{"formula": "gaseous SiMeCl3⁺", "case": "doublet, cation of: trichloro(methyl)silane", "xc": "ωB97X-D3(BJ)", "Si–C distance [Å]": 2.192, "distance from central Si to ligand Cl [Å]": 1.974, "C–Si–Cl interatomic angle [degrees]": 100, "Cl–Si–Cl valence angle [degrees]": 117}
{"formula": "hydroxylated α-Al2O3(0001), with 15.3 bridging OH per nm²", "case": "Mo atom (in C10H24MoN3; bonded to 3 N, and to O of the surface) of the adsorbed product of the step O-H* + Mo(NtBu)2(NMe2)2 → O-Mo(NtBu)2(NMe2)* + HNMe2, coverage 0.73 per nm²", "xc": "r2SCAN+rVV10", "remark": "the product may have lower forms", "shortest Mo-N bond distance [Å]": 1.75, "Mo-N bond length (max) [Å]": 1.99, "Mo–O(surf) bond length [Å]": 1.90, "vertical offset Δz from the highest non-H atom of the pre-adsorption surface [Å]": 2.0}
{"formula": "the gas-phase silylation WF6 + SiH4 → W(SiH3)F5 + HF", "xc": "transition-state theory with Eckart tunneling on PBE0-D3(BJ)//ωB97X-D3(BJ)", "remark": "not checked against measurements", "log10 k_HPL at 100 °C (k in cm³/molecule/s)": -41.2, "log10 k_HPL at 200 °C (k in cm³/molecule/s)": -35.1, "log10 k_HPL at 300 °C (k in cm³/molecule/s)": -31.1, "log10 k_HPL at 400 °C (k in cm³/molecule/s)": -28.2}
{"formula": "zinc-blende CdS", "sg": "F-43m", "case": "Ga on Cd's site, with the pure elements as reservoirs", "xc": "hybrid DFT (HSE06)", "remark": "not checked against measurements", "formation energy with the Fermi level at midgap [eV]": -0.56, "defect charge state q (EF at midgap) [e]": 1, "E_form at the VBM (q = +1) [eV]": -1.61}
{"formula": "SrTiO3 in the perovskite structure with 1 La and 1 Al substituting for Sr and Ti, respectively, per 4 f.u.", "case": "lowest-energy arrangement identified, (001) epitaxial film, biaxial misfit strain -2%, P2, apc ≤ bpc", "xc": "r2SCAN+rVV10", "remark": "not checked against measurements; for one orientation of the dopants; omits the quantum motion that keeps real SrTiO3 non-polar; includes local shifts around the defects", "polar displacement parallel to a averaged over titanium sites [Å]": 0.000, "b component of the average Ti polar displacement [Å]": 0.000, "site-averaged Ti polar displacement δc [Å]": 0.010, "ionic polarisation using formal charges [μC/cm2]": 0.1}
{"formula": "Si(100)-(2×1):H,OH (one of each per dimer, OH at the same end of every dimer in a row)", "case": "band of the Si-O stretch of OH bonded to Si (one mode per cell) at the reacting site after the step O-H* + Hf(NEtMe)4 → O-Hf(NEtMe)3* + HNEtMe, lateral cell size 1.2 nm²", "xc": "DFT-PBEsol", "remark": "the product may have lower forms", "ν̃_harm [cm^-1]": 851}
{"formula": "bare anatase TiO2(101)", "case": "ordered monolayer of the thiol C6H6S (R-SH → RS* + H*, R = phenyl, H* on a surface anion)", "xc": "r2SCAN+rVV10 on rev-vdW-DF2 geometries", "remark": "not checked against measurements; a small difference, which magnifies errors; at one density or more, protons moved, so the layer isn't quite the equation's product", "ΔE_rxn per additional molecule for a coverage change from 2.58 to 3.45 nm⁻² (exothermic if negative) [eV]": -0.4}
{"formula": "SiH3(NEt2) adsorbed on bare Mo(110)", "case": "adsorbed without dissociation, 0.89/nm²", "xc": "rev-vdW-DF2", "remark": "the same calculation in r2SCAN+rVV10 missed its lab check; at best metastable, as a reacted form is lower in r2SCAN+rVV10", "adsorbate binding energy Eb (more negative = stronger binding) [eV]": -3.06}
{"formula": "Ga-Zn-O in the amorphous phase (Ga:Zn at. ratio 5:1)", "case": "Ga atom (bonded to 5 O; 3.87 Å from the defect) at an O vacancy holding one H (charge +1; as H on metal; the missing O was bonded to 2 Ga and 1 Zn; nearest metals Ga at 1.9 Å, Ga at 2.0 Å, Ga at 3.2 Å, Ga at 3.3 Å and Zn at 3.5 Å)", "xc": "HSE06 on r2SCAN geometries", "remark": "such values missed their lab check; a learned potential made the glass", "⁷¹Ga QCC (C_Q) [MHz]": 8.1}
{"formula": "orthorhombic LiIr3", "sg": "No. 44", "case": "structure optimized with r2SCAN, axes chosen so that b > c > a", "xc": "LAK", "Sharvin conductance per unit area through the (111) plane [×10¹⁵ S/m²]": 1.08}
{"formula": "1H-MoS2 monolayer, free-standing, with two side-by-side S vacancies in the upper S plane and one Cu atom", "case": "adsorbed from above", "xc": "r2SCAN+rVV10", "atoms-in-molecules (AIM) charge on Cu [e]": 0.10, "Hirshfeld atomic spin moment, Cu [μB]": 0.08, "total magnetisation [μB]": 1, "r_min(Cu–Mo) [Å]": 2.57}
{"formula": "Si0.5Ge0.5(100)-(2×1), with one Cl on each dimer atom", "case": "etch step (*Ge)GeCl3 + Cl(g) → *Ge• + GeCl4(g) (Cl• breaking the last Ge-Ge back bond; once the site has reacted with 2 Cl2), at a site where one Ge atom starts bonded to Cl at 2.17, Cl at 2.17, Cl at 2.18, Ge at 2.57 Å, 1.22 nm² cell", "xc": "HSE06-D3(BJ)//r2SCAN+rVV10", "remark": "not checked against measurements; includes the strain of a crowded layer; one random arrangement of the alloy", "desorption energy of the gaseous reaction product [eV]": 0.44}
{"formula": "Si(CH3)(OH)2-OSiH3 + H2O reaction (aqueous, H3PO4-assisted, Si-O cleavage, low-k OSG cluster model)", "case": "associative pathway, 3 additional explicit waters, etchant concentration 1 mol/L", "xc": "ωB97M-V/C-PCM//B3LYP-D4", "remark": "this method missed its lab check", "G(reactant complex) − G(separated reactants) at 25 °C [kJ/mol]": 14.5, "ΔG of TS1 for Si-O bond formation at 25 °C with respect to the separate reactants [kJ/mol]": 80.5, "free energy of the adduct intermediate relative to the isolated reactants at 25 °C [kJ/mol]": 82.6, "G_rel of the second TS (Si–O bond rupture with 2 H transfers, 25 °C, isolated reactants = 0) [kJ/mol]": 101.0, "ΔG of the product complex vs. separated reactants (25 °C) [kJ/mol]": 45.7}
{"formula": "Al at the coincidence interface of Mo(110) with Ti-terminated TiN(111)", "case": "one solute atom per 0.98 nm², matched at 14:13 surface cells, rotated by 0.8°, TiN strained by 0.2% and -2.7%", "xc": "DFT (r2SCAN)", "remark": "not checked against measurements; an idealized interface, with no sites tried inside the TiN", "free-surface segregation energy of a solute from a substitutional site in bulk Mo to the TiN fracture surface (negative if bound) [eV]": 0.65}
{"formula": "reaction W((CH3)3CN)2(N(CH3)2)2* → W((CH3)3CN)2(CH3NCH2)(N(CH3)2)* + H* on Si-terminated tetragonal WSi2(112)", "xc": "harmonic transition-state theory on optB88-vdW//rev-vdW-DF2", "remark": "the same calculation in rev-vdW-DF2 missed its lab check on barriers", "log10 of the forward rate constant in s⁻¹ at 200 °C": -4.6, "log10 of the forward rate constant in s⁻¹ at 300 °C": -1.5, "log10 of the forward rate constant in s⁻¹ at 400 °C": 0.8, "common logarithm of the rate constant of the back reaction in s⁻¹ per site, at 300 °C and unit coverages": -5.9, "reactive sticking coefficient at 300 °C (log10)": -0.5}
{"formula": "SiH3SiH2SiH2* → SiH3SiH2* + SiH2* reaction on silicon-terminated MnP-type RhSi(011) (axes b < a < c)", "xc": "harmonic transition-state theory on r2SCAN+rVV10//rev-vdW-DF2", "remark": "the same calculation in rev-vdW-DF2 missed its lab check on barriers; an adsorbate has partly split; the saddle has no imaginary mode on a rigid slab", "common logarithm of the rate constant of the back reaction in s⁻¹ per site, at 300 °C and unit coverages": 0.9}
{"formula": "gas-phase reaction InMe2(dmp) + NH3 → InMe2(NH2) + NMe2Pr", "case": "dmp: 3-dimethylaminopropyl", "xc": "ωB97M(2)//PBE0-D3(BJ)", "remark": "not checked against measurements", "reaction enthalpy at 298 K [kJ/mol]": 25.7}
{"formula": "orthorhombic NiSi", "sg": "No. 62", "case": "vacancy-assisted W migration, Ni-substitutional, in a pair with V_Ni, axes chosen so that c > a > b", "xc": "optB86b-vdW on r2SCAN geometries", "remark": "the same calculation in r2SCAN missed its lab check", "diffusion activation energy at constant vacancy concentration [eV]": 1.98}
{"formula": "non-defective In–O linkage near the a-SiO2/a-InGaZnO4 heterointerface (model 2)", "case": "0.4 Å into the amorphous SiO2 from interface 1, total charge 0, reaction: among the atoms of In-O + HCl, a step that breaks In-O, In-O and In-O and forms In-O, In-O, In-Cl and Zn-O", "xc": "r2SCAN+rVV10", "remark": "one path at one site in one model; a more direct path may be much lower; an end point may not be fully relaxed; may include a change elsewhere in the stack; not checked against measurements", "ETS relative to neutral site + HCl(g) [eV]": 1.03}
{"formula": "gaseous MoO2(iPr-amd)2", "case": "iPr-amd: N,N'-diisopropylacetamidinato", "xc": "PBE0-D3(BJ)", "r(Mo-O) between the central atom and the ligand [Å]": 1.686, "shortest Mo-N distance, centre to ligand [Å]": 2.077, "longest Mo–N distance from central atom to ligand [Å]": 2.326, "q_IAO of the central Mo [e]": 1.69, "net atomic charge of the central molybdenum atom by Bader partitioning [e]": 2.64}
{"formula": "amorphous HfO2 surface with an OH density of 6.7 nm⁻²", "case": "H2O adsorbed on a full inhibitor layer of benzenethiol (bound by PhSH + OH* → C6H5S* + H2O; 4.2 per nm²), lateral cell area: 1.19 nm²", "xc": "r2SCAN+rVV10", "remark": "one patch of a glass that a learned potential made", "adsorption-induced dipole moment per cell, positive if its positive end points away from the surface [e Å]": 0.01, "ZPVE contribution to the adsorption energy [eV]": 0.11, "entropy of adsorption in the harmonic approximation at 250 °C and 1 bar [J/(mol K)]": -153}
{"formula": "In-Ga-O in the amorphous phase (In:Ga at. ratio 1:1)", "case": "Ga atom (neighbours O at 1.81, 1.82 and 1.88 Å; H at 1.66 Å; nearest metal Ga at 3.01 Å; 1.66 Å from the defect) at an O vacancy holding two H (charge +2; as one H on metal and a hydroxyl; the missing O was bonded to 2 In and 1 Ga; nearest metals Ga at 1.9 Å, In at 2.3 Å, In at 2.3 Å, Ga at 3.6 Å and In at 3.7 Å)", "xc": "LAK on r2SCAN geometries", "remark": "such values missed their lab check; a learned potential made the glass", "⁷¹Ga QCC (C_Q) [MHz]": -15.6, "quadrupolar asymmetry parameter ηQ": 0.50}
{"formula": "wurtzite CoO(0001) with 5.7 bridging OH per nm² (a model of cobalt's native oxide) versus amorphous SiO2 with 4.1 OH per nm²", "case": "initial uptake of MoCl5 after the inhibitor acetylacetone (enol) (100 Pa; a layer with a one-molecule gap in each cell wherever it stays), precursor at 10 Pa", "xc": "transition-state theory on r2SCAN+rVV10 (no better than guessing on published processes)", "remark": "this method missed its lab check on sticking probabilities; first steps on ideal surfaces, not a film's selectivity; one patch of a glass that a learned potential made; the slab has a lower form; this approach missed its lab check on selectivity; uptake on SiO2 may be too low; uptake on oxidised Co may be too high", "log10(rate on oxidised Co / rate on SiO2) at 250 °C": 1.0, "log10(rate on oxidised Co / rate on SiO2) at 400 °C": 1.8}
{"formula": "CCC* → C2* + C* on Al/Sc-terminated Al3Sc(111)", "xc": "r2SCAN+rVV10//rev-vdW-DF2", "remark": "the same calculation in rev-vdW-DF2 missed its lab check", "activation energy from the adsorbed reactant [eV]": 0.95}
{"formula": "rutile TiO2 with 2 Mg for Ti and 2 O vacancies in 8 formula units", "case": "lowest arrangement found, stress-free, space group P1, the ideal rutile cell's axes a ≤ b", "xc": "PBEsol on r2SCAN+rVV10 geometries", "remark": "not checked against measurements; the rutile cell is probably only metastable", "mean Born effective charge Z*aa of O [e]": -2.42, "mean Born effective charge Z*bb of O [e]": -2.52, "avg. O Born effective charge (BEC, cc component) [e]": -2.59}
{"formula": "Sc in place of Al paired with a vacancy of N at the 180° domain wall on (21-30) in wurtzite AlN", "case": "an IDB* with a kink every 2½ cells, whose step moves those kinks, charge +1, defect at (0.333, 0.667, 0) and (0.667, 0.333, 0) of the non-polar parent's cell, one defect per 82 Å² of wall", "xc": "r2SCAN on r2SCAN+rVV10 geometries", "remark": "not checked against measurements; uncorrected for its images' field, which can attract the wall", "Eb (wall step through the defect, easier direction) [eV]": 0.216, "barrier to the wall stepping through the defect in the less favorable direction [eV]": 0.219, "ΔE_barrier for the DW to pass the defect, overall, easier direction [eV]": 1.405, "Ea for domain-wall motion past the defect (overall, hard direction) [eV]": 1.417}
{"formula": "pre-reaction complex of the gas-phase reaction C6H5NH2 + SiF(OSiH3)3 → HF + Si(OSiH3)3(NHC6H5)", "case": "singlet; second reactant: a molecular model of a fluoride; surface modeled: silica", "xc": "ωB97X-D3(BJ)", "separation of the silicon and nitrogen atoms between which the reaction forms a bond [Å]": 3.32, "Mayer bond index of the Si-N bond that the reaction creates": 0.00}
{"formula": "exit-channel complex of the gas-phase RhF6 + SiH2Cl2 → RhClF5 + SiH2ClF ligand exchange", "case": "spin-3/2 state", "xc": "ωB97M-V//ωB97X-D3(BJ)", "remark": "not checked against measurements", "H − H(separated reactants) at 298 K [kJ/mol]": -184.9}
{"formula": "gas-phase dipolar dissociation e⁻ + IrF → Ir⁺ + F⁻ + e⁻", "xc": "r2SCAN-D4//ωB97X-D3(BJ)", "remark": "not checked against measurements; includes a large, rough spin-orbit shift; a ground state's spin is unsure", "reaction threshold energy from thermochemistry at 0 K [eV]": 9.87}
{"formula": "fluorite-type CoSi2", "sg": "Fm-3m", "case": "Al migration by the vacancy mechanism, path: the lowest for long-range travel, on Co's site, paired with a vacancy of Co", "xc": "DFT-PBEsol", "remark": "a rival form or path lies close; not checked against measurements", "migration volume (positive if pressure raises the barrier) [Å^3]": 4.3, "dE_m/dε for in-plane biaxial strain, (001) plane (ε > 0 in tension, min. over orientations) [meV/%]": -119, "strain derivative of the migration barrier for biaxial strain in the (001) plane (tensile positive), maximum over orientations [meV/%]": 29, "min. dE_m/dε over orientations (uniaxial stress ∥ [100], tensile ε > 0) [meV/%]": -56, "upper limit over orientations of the slope of hopping barrier versus tensile strain, uniaxial loading along [100] [meV/%]": 35}
{"formula": "breaking of the In-O bond in a cluster model of In2O3, In(OH)F(H2O)-OIn(OH)2(H2O), on reaction with H3PO4 in the aqueous phase", "case": "plus 3 explicit H2O, etchant conc. 1 M, route beginning with attachment of the incoming group to the metal", "xc": "LC-ωPBE-D3(BJ)/SMD//B3LYP-D4", "remark": "this method missed its lab check; includes the metal's uptake of water; the metal may hold too few waters; forms with a further bridge, which can be much lower, were left out", "G(reactant complex) − G(separated reactants) at 25 °C [kJ/mol]": -82.0, "ΔG of TS1 for In-O bond formation at 25 °C with respect to the separate reactants [kJ/mol]": -68.8, "G_rel of the intermediate after coordination of a new non-water ligand to the metal and before bond cleavage (25 °C, reference: separated reactants) [kJ/mol]": -110.9, "Gibbs free energy of TS2 (In–O bond cleavage) relative to the separated reactants at 25 °C [kJ/mol]": -67.3, "ΔG of the product complex vs. separated reactants (25 °C) [kJ/mol]": -79.4}
{"formula": "three-step thermal Ru ALD (Ru(TMM)(CO)3 → O2 → NH3) on Ru(0001)", "case": "doses: 10 Pa for 2 s then 100 Pa for 10 s then 100 Pa for 10 s, with 5 s purges, tmm: trimethylenemethane", "xc": "a mean-field microkinetic model on RPBE//rev-vdW-DF2 (worse than guessing on published processes)", "remark": "this model missed its lab check; the model has no sink for the precursor's carbon, so any that stays limits growth; no growth of Ru, with solid RuO2 favoured; that may be false, as this functional puts deposition too far uphill", "net growth per cycle (GPC) of Ru at 100 °C [atoms/nm²]": 0.00}